Calculations on C54 niobium disilicide with DFT-LDA yield a DOS at the Fermi level of 0.331 states/eV per atom.

With PBEsol0, we obtain for cubic Cd3ZnS4 (P-43m) a computed minimum direct band gap of 2.868 eV.

Calculations on ilmenite-type zinc metastannate with DFT (PBEsol) yield a volume per atom of 11 Å³ per atom.

With DFT (PBE), we obtain for Zn3S2Se (I-4m2) a volume per atom of 21 Å³ per atom.

With r2SCAN meta-GGA, we obtain for tetragonal Sn3Ge2 (P4/mbm) (+1% axial strain along [110] at fixed cross-section) a computed VBM–CBM gap of 0.0 eV.

With DFT-LDA, we obtain for 8H-zinc sulphide (-3% (0001) biaxial strain, out-of-plane dimension fixed) a direction-averaged hole mass m_h (harmonic mean) of 0.433 mₑ, an E_strain of 23.25 meV atom⁻¹ and a mean in-plane stress σ_∥ (positive = tensile) of -6.986 GPa. Experimentally, unstrained ZnS (phase not stated) has a hole mass of 0.58 m_e.

With DFT (PBE), we obtain for TiV2NbO8 (Pm) a D(E) averaged from about 0.4 eV below to about 0.4 eV above E_F of 0.307 states/eV per atom, a spin polarization near E_F of 60.24 % and a maximum local spin moment of 1.296 Bohr magnetons.

Calculations on pyrochlore-type lanthanum zirconate (+1% strain applied along the [111] axis) with DFT (PBEsol) yield an E_strain of 0.983 meV atom⁻¹ and a stress along the uniaxial loading direction (positive for tension) of 2.299 GPa.

With DFT-LDA, we obtain for MoReP2 (P-3m1) a volume per atom of 14 Å³ per atom.

Calculations on ScBN2 (P3m1) with PW91 yield a computed minimum direct band gap of 2.012 eV.

Calculations on Mg2ZnCl6 (C2/m) with PBE+D3(BJ) yield a static dielectric constant κ of 7.

Calculations on orthorhombic TaNbO4 (Cmmm) (pressurized to 5 GPa) with DFT (PBEsol) yield a D(E) averaged from about 0.2 eV below to about 0.2 eV above E_F of 0.458 states/eV per atom.